Simulation summary

Crystal, Symmetry, Case, Method, Remark, Result
InGaZnO4, "P2/m, No. 10", "Al–O defect pair (Al_Ga–O_i), with its cations ordered, net spin 1 μB at charge -1 and 0 μB at charge -2, in a metastable form at charge -2", DD-r²SCAN, "one charge is never the lowest (negative U); the pair isn't bound at some charges; one vibration describes it poorly; from an extrapolated curve; such barriers missed their lab check, and real ones can be far lower", "classical thermal barrier for hole capture from the 1D configuration-coordinate model, starting charge state -2 1.44 eV"
wurtzite AlN, P63mc, "Ca on Al's site next to a vacancy of Al, net spin 1 μB at charge +1 and 0 μB at charge 0", HISS, "the same atoms are lower as another defect; from an extrapolated curve; such barriers missed their lab check, and real ones can be far lower", "classical thermal barrier for hole capture from the 1D configuration-coordinate model, starting charge state 0 0.37 eV"
alpha-Al2O3, "R-3c, No. 167", "Hg atom occupying an Al lattice site (Hg_Al), net spin 1 μB at charge -2 and 0 μB at charge -3", DFT (r2SCAN), "such barriers missed their lab check, and real ones can be far lower", "classical electron capture barrier at charge -2 from the configuration coordinate diagram 0.10 eV; Eb (Marcus), electron capture, q = -2 0.10 eV"
α-quartz SiO2, "P3221, No. 154", "B interstitial (B_i), net spin 0 μB at charge +1 and 1 μB at charge 0, in a metastable form at charge +1", DFT (r2SCAN), "one charge is never the lowest (negative U); from an extrapolated curve; such barriers missed their lab check, and real ones can be far lower", classical electron capture barrier at charge +1 from the configuration coordinate diagram 0.24 eV
monoclinic HfO2, -, "Ta–H defect pair (Ta_Hf–H_i), net spin 0 μB at charge 0 and 1 μB at charge -1", hybrid DFT (HSE06), "such barriers missed their lab check, and real ones can be far lower", "classical electron capture barrier at charge 0 from the configuration coordinate diagram 0.01 eV; Eb (Marcus), electron capture, q = 0 0.01 eV"
monoclinic Ga2O3, -, "Bi atom occupying a Ga lattice site (Bi_Ga), on the Ga site with 6 O neighbours at a mean 2.00 Å, net spin 0 μB at charge +2 and 1 μB at charge +1", DFT (r2SCAN), "the host also self-traps holes; such barriers missed their lab check, and real ones can be far lower", "classical thermal barrier for hole capture from the 1D configuration-coordinate model, starting charge state +1 0.00 eV; Marcus-theory energy barrier to hole capture, initial charge +1 0.00 eV"
diamond cubic Si, -, "Al–B defect pair (Al_Si–B_Si), net spin 0 μB at charge 0 and 1 μB at charge -1", hybrid DFT (HSE06), "the carrier changes its orbital on the way; from an extrapolated curve; such barriers missed their lab check, and real ones can be far lower", classical electron capture barrier at charge 0 from the configuration coordinate diagram 1.01 eV
zincblende GaAs, "F-43m, No. 216", "Ga–vacancy defect pair (Ga_As–Vac_As), net spin 1 μB at charge 0 and 0 μB at charge -1, in a metastable form at charge -1", HISS, "from an extrapolated curve; such barriers missed their lab check, and real ones can be far lower", "classical thermal barrier for hole capture from the 1D configuration-coordinate model, starting charge state -1 0.22 eV"
4H-SiC, P63mc, "Al on C's site, on the quasi-cubic site of C, net spin 1 μB at charge +2 and 2 μB at charge +1, in a metastable form at charge +1", HISS, "the same atoms are lower as another defect; the spin is unsure; such barriers missed their lab check, and real ones can be far lower", "classical electron capture barrier at charge +2 from the configuration coordinate diagram 1.67 eV; Eb (Marcus), electron capture, q = +2 0.54 eV"
wurtzite GaN, -, "Cd–Mg defect pair (Cd_Ga–Mg_Ga), net spin 1 μB at charge -1 and 0 μB at charge -2", hybrid DFT (HSE06), "the pair isn't bound at some charges; from an extrapolated curve; such barriers missed their lab check, and real ones can be far lower", "classical thermal barrier for hole capture from the 1D configuration-coordinate model, starting charge state -2 0.39 eV"
monoclinic ZrO2, P21/c, "C on O's site, on the O site with 3 Zr neighbours at a mean 2.09 Å, net spin 2 μB at charge +2 and 1 μB at charge +1, in a metastable form at charge +1", hybrid DFT (HSE06), "one charge is never the lowest (negative U); the spin is unsure; the host also self-traps holes; such barriers missed their lab check, and real ones can be far lower", "classical thermal barrier for hole capture from the 1D configuration-coordinate model, starting charge state +1 0.95 eV; Marcus-theory energy barrier to hole capture, initial charge +1 0.94 eV"
anatase TiO2, "I41/amd, No. 141", "Fe atom occupying a Ti lattice site (Fe_Ti), net spin 4 μB at charge +2 and 3 μB at charge +1", DFT (r2SCAN), "the same atoms are lower as another defect; the spin is unsure; the host also self-traps holes; from an extrapolated curve; such barriers missed their lab check, and real ones can be far lower", "classical thermal barrier for hole capture from the 1D configuration-coordinate model, starting charge state +1 0.13 eV; Marcus-theory energy barrier to hole capture, initial charge +1 0.15 eV"
HfZrO4, "Pc, No. 7", "F atom occupying an O lattice site (F_O), on the O site with 1 Hf + 2 Zr neighbours at a mean 2.11 Å, net spin 1 μB at charge 0 and 0 μB at charge -1", HISS, "such barriers missed their lab check, and real ones can be far lower", classical electron capture barrier at charge 0 from the configuration coordinate diagram 0.26 eV
hexagonal La2O3, "P-3m1, No. 164", "O self-interstitial (O_i), net spin 1 μB at charge -1 and 0 μB at charge -2", DFT (r2SCAN), "one charge is never the lowest (negative U); the host also self-traps holes; from an extrapolated curve; such barriers missed their lab check, and real ones can be far lower", "classical thermal barrier for hole capture from the 1D configuration-coordinate model, starting charge state -2 0.00 eV; Marcus-theory energy barrier to hole capture, initial charge -2 0.00 eV"
ZrSiO4, "I41/amd, No. 141", "N atom occupying an O lattice site (N_O), net spin 0 μB at charge +1 and 1 μB at charge 0", hybrid DFT (HSE06), "one charge is never the lowest (negative U); the same atoms are lower as another defect; a lower electronic state was found; the carrier changes its orbital on the way; one vibration describes it poorly; such barriers missed their lab check, and real ones can be far lower", "classical thermal barrier for hole capture from the 1D configuration-coordinate model, starting charge state 0 0.28 eV"
alpha-quartz GeO2, -, "Mg atom occupying a Ge lattice site (Mg_Ge), net spin 0 μB at charge 0 and 1 μB at charge -1, in a metastable form at charge -1", DFT (r2SCAN), "it has rearranged away from the named sites; one vibration describes it poorly; such barriers missed their lab check, and real ones can be far lower", "classical thermal barrier for hole capture from the 1D configuration-coordinate model, starting charge state -1 1.33 eV"
diamond-cubic Ge, Fd-3m, "Ga on Ge's site next to In on Ge's site, net spin 1 μB at charge -1 and 0 μB at charge -2", HISS, "the pair isn't bound at some charges; from an extrapolated curve; such barriers missed their lab check, and real ones can be far lower", "classical thermal barrier for hole capture from the 1D configuration-coordinate model, starting charge state -2 0.32 eV"
C-type Y2O3, -, "Ni atom occupying an Y lattice site (Ni_Y), on the Y site with 6 O neighbours at a mean 2.28 Å, net spin 2 μB at charge -1 and 1 μB at charge -2, in a metastable form at charge -2", HISS, "a lower electronic state was found; a real capture probably passes through an excited state; one vibration describes it poorly; such barriers missed their lab check, and real ones can be far lower", "classical electron capture barrier at charge -1 from the configuration coordinate diagram 0.17 eV; Eb (Marcus), electron capture, q = -1 0.11 eV"
zinc-blende GaP, F-43m, "interstitial Ga, net spin 0 μB at charge +1 and 1 μB at charge 0", hybrid DFT (HSE06), "one charge is never the lowest (negative U); one vibration describes it poorly; from an extrapolated curve; such barriers missed their lab check, and real ones can be far lower", "classical electron capture barrier at charge +1 from the configuration coordinate diagram 0.24 eV; Eb (Marcus), electron capture, q = +1 0.13 eV"
β-Si3N4, P63/m, "Al on Si's site next to C on Si's site, net spin 2 μB at charge +1 and 1 μB at charge 0", HISS, "the same atoms are lower as another defect; a lower electronic state was found; a real capture probably passes through an excited state; such barriers missed their lab check, and real ones can be far lower", "classical thermal barrier for hole capture from the 1D configuration-coordinate model, starting charge state 0 0.07 eV; Marcus-theory energy barrier to hole capture, initial charge 0 0.07 eV"
bixbyite In2O3, "Ia-3, No. 206", "Zn atom occupying an In lattice site (Zn_In), on the In site with 6 O neighbours at a mean 2.19 Å, net spin 1 μB at charge 0 and 0 μB at charge -1, in a metastable form at charge 0", HISS, "the same atoms are lower as another defect; the carrier changes its orbital on the way; the host also self-traps holes; from an extrapolated curve; such barriers missed their lab check, and real ones can be far lower", "classical thermal barrier for hole capture from the 1D configuration-coordinate model, starting charge state -1 0.01 eV"
zinc-blende InP, F-43m, "As on In's site, net spin 1 μB at charge +1 and 0 μB at charge 0", DD-r²SCAN, "from an extrapolated curve; such barriers missed their lab check, and real ones can be far lower", classical electron capture barrier at charge +1 from the configuration coordinate diagram 0.18 eV
tetragonal SrTiO3, "I4/mcm, No. 140", "Mo atom occupying a Ti lattice site (Mo_Ti), net spin 2 μB at charge 0 and 3 μB at charge -1", hybrid DFT (HSE06), "the carrier changes its orbital on the way; depends on the cell's size; may include a distortion of the host itself; from an extrapolated curve; such barriers missed their lab check, and real ones can be far lower", "classical thermal barrier for hole capture from the 1D configuration-coordinate model, starting charge state -1 1.61 eV"